First-principles data

SnHf$_2$O$_6$ (P2$_1$/c) | r²SCAN+rVV10 | total magnetic moment per atom: 0.00 Bohr magnetons per atom
Al$_3$Ni$_9$Mn$_4$B$_2$ (R$\bar{3}$m) | DFT (r2SCAN) | shear modulus μ: 71 GPa | Young's modulus: 187 GPa
V$_2$AlO$_5$ (C2/c) | hybrid DFT (HSE06) | HSE06-calculated average altermagnetic (AM) splitting of opposite-spin bands: 0.126 eV
Mn$_3$Li$_2$GeO$_6$ (P$\bar{3}$1m) | r²SCAN+U, by a search for non-collinear orders | net magnetic moment (non-collinear calculation): 0.00 μB per formula unit
BaBe2P2 (I4/mmm) | DFT (r2SCAN) | formation enthalpy: -0.86 eV/atom
Fe$_2$PbO$_4$ (P1) | hybrid DFT (HSE06) | formation enthalpy: -1.53 eV/atom
Zr2NiAs2 (P63/mmc), (10-12) surface, no spin | DFT (r2SCAN) | E$_{vac}$ − E$_F$: 3.75 eV
SnRu$_3$ (Pmmn) | DFT (r2SCAN) | average volume per atom: 15.1 Å³ per atom
Mo$_2$NdO$_7$ (P4$_2$/mnm), (001)-oriented surface | DFT (r2SCAN) | E$_{vac}$ − E$_F$: 6.41 eV
PtC (F-43m) | r²SCAN+rVV10 | calculated E$_{gap}$: 0.00 eV
Al$_4$Mn (Cmcm), double counting: fixed, bands: r2scan, kelvin: 600 | r²SCAN+DMFT at 600 K with a fixed double counting, paramagnetic | energy gap from paramagnetic DMFT: 0.0 eV | DMFT quasiparticle mass enhancement m*/m$_b$: 1.35 | Sommerfeld coefficient γ per formula unit from DMFT: 7.5 mJ/(mol K²) | long-time local moment from DMFT: 0.53 μ_B | largest equal-time local moment ⟨m_z²⟩^(1/2) from dynamical mean-field theory (DMFT): 1.98 μ_B
Ba$_2$Ge (Fm$\bar{3}$m) | DFT (r2SCAN) | shear modulus μ: 12 GPa | Young's modulus: 30 GPa